Simulation summary

r2SCAN gives La3Cu3P4 in I-43d a density of 6.15 g/cm³, an energy above competing phases of 158 meV/atom and a cohesive energy of 4.70 eV/atom.
r2SCAN+rVV10 gives 3R-NbS2 in R3m a net magnetic moment of 0.0 μB/atom.
phonons alone in PBEsol, at 300 K gives RbKCu4Si2 in R-3m a mean free path of electrons at 300 K of 8.5 nm.
r2SCAN+rVV10 gives Tl2SeO3 in C2 a volume of 20 Å³/atom.